Calculated properties

SiO2(101) (α-cristobalite, single SiOH: 4.9 nm⁻²), surface O atom (bonded to H and Si, and to Hf of the adsorbate; level with the adsorbate-free surface's top heavy atom) beside the adsorbed product of the step O-Hf(NEtMe)3* + tBuOH → O-Hf(NEtMe)2(OtBu)* + HNEtMe (earlier: Hf(NEtMe)4 binds at O-H and loses NEtMe as HNEtMe), coverage 0.61 per nm² by r²SCAN ΔSCF on r²SCAN+rVV10 geometries (remark: its lab check passed, but had no case like this; the product may have lower forms) → O 1s binding energy (referenced to the vacuum level of the adsorbate-free surface, calibrated to one measured line) 538.78 eV, ΔBE(O 1s) vs. the substrate peak 0.81 eV, O 1s core-level shift excluding final-state screening, relative to the same line of the substrate 0.72 eV, O 1s final-state shift vs. the substrate line 0.09 eV
hydroxylated α-Al2O3(0001) surface with 15.3 bridging OH groups per nm², surface O atom (bonded to H and Al, and to Al of the adsorbate; accepting an H bond from O, donating an H bond to O; 0.4 Å above the adsorbate-free surface's top heavy atom) beside intact adsorbed AlMe, coverage 0.73 per nm² by r²SCAN ΔSCF on r²SCAN+rVV10 geometries (remark: its lab check passed, but had no case like this; at best metastable, as a reacted form is lower; a bond of the surface opens) → O 1s binding energy (referenced to the vacuum level of the adsorbate-free surface, calibrated to one measured line) 535.36 eV, ΔBE(O 1s) vs. the substrate peak 1.12 eV, O 1s core-level shift excluding final-state screening, relative to the same line of the substrate 0.74 eV, O 1s final-state shift vs. the substrate line 0.38 eV
aminated monoclinic HfO2(001) with 3.8 × 10¹⁴ cm⁻² bridging NH2 and 3.8 × 10¹⁴ cm⁻² bridging OH, O atom (in ClMoO2; bonded to Mo) of the adsorbed product of the step N-H* + MoO2Cl2 → N-MoO2Cl* + HCl, coverage 0.95 per nm² by HSE06 ΔSCF on r²SCAN+rVV10 geometries (remark: its lab check passed, but had no case like this; the surface is metastable, as it has a lower form; the product may have lower forms) → O 1s binding energy (referenced to the vacuum level of the adsorbate-free surface, calibrated to one measured line) 535.29 eV, ΔBE(O 1s) vs. the substrate peak 0.60 eV